DFT results

Q: What does LDA give for a sheet of α-SnO (3 layers)?
A: The ionisation energy is 4.43 eV.
In the lab, SnO (P4/nmm) shows an ionisation energy of 4.65 eV (film, p-type, measured in air, photoelectron spectroscopy in air).

Task: estimate the revPBE result for the (0001) face of corundum-type Ga2O3 (6.7 Å film).
Answer: ionisation energy 7.05 eV

Task: estimate the GGA-PBE result for the (001) face of GeSiO4 (P21/c, monoclinic) (4.7 Å film).
Answer: ionisation energy 7.33 eV

Q: What does PBEsol+D3(BJ) give for the (11-20) face of Ga2NAs (P3m1, trigonal) (5.4 Å film)?
A: The ionisation energy is 5.12 eV.

Task: estimate the GGA-PBEsol result for the (110) surface of rutile GeO2 (P42/mnm) (9.4 Å film).
Answer: ionisation energy 7.67 eV

Task: estimate the GGA-PBE result for the (001) face of BaAg2SnS4 (I222, orthorhombic) (8.3 Å film).
Answer: ionisation energy 5.29 eV

Q: What does HSE06@PBE give for the (11-20) face of Al2AsP (P3m1, trigonal) (11.9 Å film)?
A: The ionisation energy is 5.90 eV.

Q: What does GGA-PBEsol give for the (110) surface of Ta2O5 (Cmmm) (11.0 Å film)?
A: The ionisation energy is 6.55 eV.

Q: What does RPBE+D3 give for the (100) surface of stishovite (SiO2) (P42/mnm) (6.3 Å film)?
A: The ionisation energy is 8.61 eV.
Experimentally, SiO2 (amorphous) has an ionisation energy of 9.4 eV.

Task: estimate the PBE+D3(BJ) result for a sheet of 2H-WSSe (3 layers) (remark: doubtful).
Answer: ionisation energy 3.67 eV

Task: estimate the PBE0@PBE result for the (010) surface of Si2P2O (Cmc21) (6.4 Å film).
Answer: ionisation energy 6.17 eV

Task: estimate the GGA-PBE result for the (11-20) face of Mg2SSe (P3m1, trigonal) (8.3 Å film).
Answer: ionisation energy 6.37 eV